At the DFT (PBEsol) level, the band of the Mo-O stretch of O bonded to Mo (one mode per cell) at the reacting site before the step O-MoOCl3* + NH3 → O-MoOCl2(NH2)* + HCl (earlier: MoOCl4 binds at O-H and loses Cl as HCl) on α-cristobalite SiO2(101) with 4.9 single silanols per nm² (1.6 nm² cell) (remark: such values missed their lab check in r2SCAN+rVV10) shows a ν̃_harm of 1038 1/cm.